{"formula": "Ga5Al3P3As5", "sg": "P3m1", "case": "Si substituting for Ga (site 1 of 5), 1 in 15", "xc": "r2SCAN", "substitutional energy [eV]": 1.7}